DFT results

Sc3InY2N6 (space group Pmmm) by r2SCAN -> ΔHf -1.7 eV atom⁻¹
LaScNi4In2 (space group P-6m2) by HSE06 -> min. optical phonon freq. at Γ (imag. as negative) 63.15 cm-1